tetragonal LaCuAuGa2 [I-4m2]; HSE06; incompressibility 90 GPa
monoclinic PbPtO4 [P2/m], on the lattice of SnPtO4; SevenNet-l3i5 (machine-learned potential); incompressibility 185 GPa
tetragonal Li3BiSe4 [I-42m]; PET-OMat-S (machine-learned potential); incompressibility 24 GPa
rhombohedral Au3Sn4 [R-3m]; GGA-PBEsol; incompressibility 73 GPa
rhombohedral Zn6S5Te [R3]; Stillinger-Weber (force field); incompressibility 78 GPa
Ta2W3 [I4/mmm]; HSE06; incompressibility 277 GPa
MgTi3Ir2NiIn2 [Amm2]; SevenNet-0 (machine-learned potential); incompressibility 127 GPa
rhombohedral CaAgTeBr [R-3m]; PET-MAD-S 1.6+D3(BJ) (machine-learned potential); incompressibility 28 GPa
PdCu2Li2 [R-3m], on the lattice of PdCu2Zn2; GGA-PBEsol; incompressibility 62 GPa
trigonal CdV2O6 [P-31m]; CHGNet 0.3.0 (machine-learned potential); incompressibility 102 GPa
cubic WPd7 [Fm-3m]; PET-OMat-S (machine-learned potential); incompressibility 197 GPa
hexagonal LuPo [P63/mmc]; WC; incompressibility 59 GPa
monoclinic Mg2Zn2Se3Te [C2]; PET-OMAD-S (machine-learned potential); incompressibility 49 GPa
orthorhombic CaLa3Se4 [Cmmm]; SevenNet-0 (machine-learned potential); incompressibility 65 GPa
Hf4ZrS9Se [P3m1]; SevenNet-l3i5+D3(BJ) (machine-learned potential); incompressibility 44 GPa
Pt3BiSb2 [Cmcm]; MACE-MPA-0 (machine-learned potential); incompressibility 117 GPa
rhombohedral Cd6Cu [R-3]; GGA-PBEsol; incompressibility 52 GPa
orthorhombic Ta5Os [Cmmm]; MACE-MPA-0 (machine-learned potential); incompressibility 266 GPa
hexagonal PtAg3 [P63/mmc], started as Cmcm; SOGGA; incompressibility 136 GPa
rhombohedral SrNiCuZn [R3m]; MACE-MPA-0 (machine-learned potential); incompressibility 47 GPa
tetragonal Co4Ni5 [I4/mmm]; SevenNet-0 (machine-learned potential); incompressibility 198 GPa
Ta2PtSi2 [Immm]; r²SCAN; incompressibility 237 GPa
rhombohedral HfSeH2 [R3m]; MACE-MPA-0 (machine-learned potential); incompressibility 83 GPa
In5AlN4P2 [P3m1]; PET-OMat-S (machine-learned potential); incompressibility 91 GPa